Calculated properties

| Compound | Symmetry | Method | Polycrystalline shear modulus in the Voigt-Reuss-Hill approximation [GPa] | Hill Young's modulus E_H [GPa] | C11 [GPa] | C12 [GPa] | C13 [GPa] | C33 [GPa] |
|---|---|---|---|---|---|---|---|---|
| CaTaNO2 | P4mm | SevenNet-l3i5 (machine-learned potential) | 44.14 | 115.7 | 275.6 | 80.58 | 85.87 | 77.87 |